Simulation summary

L21 Ru$_{2}$VSi, pressure: 5 GPa by LDA (remark: not the ground state) => D(E) averaged from about 0.2 eV below to about 0.2 eV above E$_{F}$ 1.026 states/eV per atom, mean Fermi velocity ⟨v$_{F}$⟩ 1.923 10⁵ m/s, spin polarisation of the electronic states near the Fermi level 40.18 %, largest local spin magnetic moment μ$_{spin}$ 0.524 Bohr magnetons
monoclinic Mg$_{2}$YSi$_{2}$ (C2/m) by vdW-DF3-opt2 => D(E) averaged from about 0.2 eV below to about 0.2 eV above E$_{F}$ 0.403 states/eV per atom